Sc$_2$RuZn$_4$ in #129, Y on the Sc site (10-fold site), 1 out of 8 by GGA-PBEsol -> density of electronic states g(E) within roughly 0.4 eV on either side of the Fermi level 0.308 states/eV per atom
ordered Ba$_{1.5}$Sr$_{0.5}$Si$_3$ in #38 by DFT-LDA -> density of electronic states g(E) within roughly 0.4 eV on either side of the Fermi level 0.484 states/eV per atom
Ca$_6$Mg$_3$Cu$_{11}$AuGa$_9$ in #21 by AM05 -> density of electronic states g(E) within roughly 0.4 eV on either side of the Fermi level 0.467 states/eV per atom
Ba$_3$Pd$_2$Ag$_7$ in #12, neutral Pd-site vacancy, 36-atom simulation cell by HSE -> density of electronic states g(E) within roughly 0.4 eV on either side of the Fermi level 0.383 states/eV per atom